DFT results

Within r²SCAN+rVV10//rev-vdW-DF2, *CH2C(O)CHCC(C)CC + *O → *CHC(O)CHCC(C)CC + *OH on Ru(10-11) (remark: the same calculation in rev-vdW-DF2 missed its lab check) is found to have an activation energy relative to the separately adsorbed reactants of 1.26 eV.
the bimolecular surface reaction of IrF6 and AlH2 adsorbates to IrF5 and AlH2F adsorbates on the (111) face of iridium was studied in optB88-vdW//rev-vdW-DF2 (remark: the same calculation in rev-vdW-DF2 missed its lab check; a bond is so stretched that an adsorbate may be little more than its pieces; a lower path, on which other bonds change too, may exist), where its activation energy relative to the separately adsorbed reactants equals 0.22 eV.
*C2H4 + *O → *CH2CH + *OH on Cu(111) was studied in rev-vdW-DF2 (remark: this method missed its lab check), where its activation energy relative to the separately adsorbed reactants equals 1.00 eV.
Within optB88-vdW//rev-vdW-DF2, the reaction MoO2Br2* + BH2* → MoO2Br* + BH2Br* on Mo(111) (remark: the same calculation in rev-vdW-DF2 missed its lab check; only an estimate, as no saddle converged; a reactant or product has no intact minimum) is found to have an activation energy relative to the separately adsorbed reactants of 1.57 eV.
Within rev-vdW-DF2, the reaction Rh(CH2CHCH2)(CO)2* + O* → Rh(CH2CHCH)(CO)2* + OH* on Rh(211) (remark: this method missed its lab check) is found to have an activation energy relative to the separately adsorbed reactants of 1.49 eV.
Within RPBE//rev-vdW-DF2, the reaction Me-amd* + HI* → HMe-amd* + I* on Ni(111) (HMe-amd: N,N'-dimethylacetamidine, Me-amd: N,N'-dimethylacetamidinate) is found to have an activation energy relative to the separately adsorbed reactants of 0.14 eV.
Within optB88-vdW//rev-vdW-DF2, the reaction H2O* + O* → 2 OH* on Si-terminated tetragonal MoSi2(112) (remark: the same calculation in rev-vdW-DF2 missed its lab check; a lower minimum lies just before the saddle; the top lies below the separated reactants or products) is found to have an activation energy relative to the separately adsorbed reactants of -0.25 eV.
the reaction SiCl* + H* → HCl* + Si* on Si-terminated ZrSi2(021) (axes c < a < b) was studied in optB88-vdW//rev-vdW-DF2 (remark: the same calculation in rev-vdW-DF2 missed its lab check), where its activation energy relative to the separately adsorbed reactants equals 1.92 eV.